{"compound": "rhombohedral ordered In0.4Ga0.6P(11-20)", "space_group": "R3m", "system": "t_film = 5.9 Å", "method": "PBEsol", "surface energy [J/m²]": 0.78}
{"compound": "hexagonal BN", "space_group": "P-6m2", "system": "freestanding sheet, 2 layers thick", "method": "r2SCAN", "hole mass (harmonic mean over directions) [m_e]": 1.434}
{"compound": "β-MoB(001)", "space_group": "Cmcm", "system": "t_film = 6.1 Å", "method": "PBE", "calculated band gap [eV]": 0.00, "lab value": "bulk MoB (β, Cmcm): band gap 0 eV (metallic, no gap)"}
{"compound": "ScInGaN3", "space_group": "P21/m", "method": "PBE", "shortest distance between two atoms [Å]": 2.180}
{"compound": "monoclinic CaMgH4(100)", "space_group": "P21/m", "system": "t_film = 17.3 Å", "method": "LDA", "ionization energy [eV]": 5.40}
{"compound": "TaMoCN", "space_group": "P3m1", "system": "(11-20) surface, 8.8 Å film", "method": "r2SCAN", "remark": "doubtful", "density of states within about 0.2 eV of the Fermi level [states/eV per atom]": 0.336}
{"compound": "CdCl2-type CoCl2", "space_group": "R-3m", "system": "freestanding sheet, 3 layers thick", "method": "HSE06", "remark": "doubtful: the differences between the cells may be largely numerical noise or rounding", "electron affinity [eV]": 3.97}
{"compound": "tetragonal SiTe2", "space_group": "I-42d", "method": "PBEsol", "calculated smallest direct gap [eV]": 1.238}
{"compound": "Ti2Nb2CN3", "space_group": "I4/mmm", "method": "PBE", "density of states within about 0.4 eV of the Fermi level [states/eV per atom]": 0.423}
{"compound": "monoclinic Y2GeI2", "space_group": "C2/m", "method": "PBE+D3(BJ)", "volume [Å³ per atom]": 31.7}
{"compound": "orthorhombic BaSrBi", "space_group": "Imm2", "method": "PET-MAD-S 1.6 (machine-learned potential)", "bulk modulus [GPa]": 24}
{"compound": "Ga6Te2SeS3", "system": "freestanding sheet", "method": "PBE", "electron affinity [eV]": 4.00}
{"compound": "TaNbRu2", "space_group": "P4/mmm", "method": "PET-MAD-S 1.6 (machine-learned potential)", "lowest optical phonon at the zone centre (negative if imaginary) [cm⁻¹]": 89.72}
{"compound": "hexagonal NaCdP", "space_group": "P63mc", "system": "neutral Na vacancy (VNa), 24 atoms/cell", "method": "PBEsol+D3(BJ)", "calculated widest gap near the Fermi level [eV]": 0.291, "calculated gap between filled and empty levels [eV]": 0.000}
{"compound": "CrB-type ScSi", "space_group": "Cmcm", "system": "(001) surface, 9.1 Å film", "method": "PBEsol", "work function [eV]": 3.83}
{"compound": "hexagonal SrLa(11-20)", "space_group": "P-6m2", "system": "t_film = 3.9 Å", "method": "PBE", "remark": "doubtful: it includes the strain energy of another functional's geometry", "surface energy [J/m²]": 0.57}